First-principles data

## free-standing (001) slab of polar orthorhombic (Pca21) Hf₀.₅Zr₀.₅O₂ with 4 cation layers, polar axis c, Hf and Zr in alternate planes, with 2 H2O taken up on each face per 26 Å² cell, faces named by its polarization as cut
r²SCAN on r²SCAN+rVV10 geometries results
remark: not checked against measurements; the film left that phase as it relaxed, and what it became depends on the search; sensitive to the arrangement of H
vacuum level difference between the polar faces (positive minus negative): 0.01 eV

## Al3Zr (space group Pm-3m), interstitial Al
DFT-PBEsol results
remark: the same calculation in r2SCAN missed its lab check on diffusion in compounds
migration energy barrier: 0.09 eV
activation energy for diffusion (formation + migration), stoichiometric crystal at 300 °C: 3.58 eV